At the HSE06 level, CsPbInCl6 in #149 (uniaxial strain ∥ [11-20]: -1.6%) (remark: without LO-TO splitting) shows a highest-frequency Γ mode without LO–TO splitting of 262 cm⁻¹.
At the PET-OMat-S (machine-learned potential) level, WPt8 in I4/mmm shows a second-order elastic constant C44 of 103.4 GPa, a Poisson's ratio νH in the Hill approximation of 0.360, a longitudinal acoustic velocity (polycrystalline average) of 4.154 km/s, a polycrystalline transverse sound velocity of 1.944 km/s and an elastic Debye temperature θD of 261.0 K.
At the PBEsol level, CsTiO6Cl in #149 (biaxial ε∥ = -1.2%, (0001) plane) shows a lowest optical-branch frequency at the BZ center (negative for an imaginary mode) of -40.24 cm⁻¹, a direction-averaged optical dielectric constant of 3.966, a mean long-wavelength refractive index of 1.991 and an optical birefringence (extraordinary minus ordinary) of -0.446.
At the r2SCAN level, VW2N3 in R32 shows a ρλ along the c-axis of 6.084 10⁻¹⁶ Ω m².